Simulation summary

According to rev-vdW-DF2, SiH(CH3)3(ads) → Si(CH3)3(ads) + H(ads) on Mo(110) at an O precoverage of 10.7 nm⁻² (surface cell area 1.12 nm²) (remark: the layer has a lower arrangement that the search missed; the barrier may be too high, as the path starts above the reactants' lowest state; the saddle has no imaginary mode on a rigid slab) has a Si-H separation at the saddle point for the dissociating bond of 2.34 angstrom, a Q_ads^TS (Bader, net) of -0.12 e and a ZPE difference between transition state and initial state of -0.03 eV.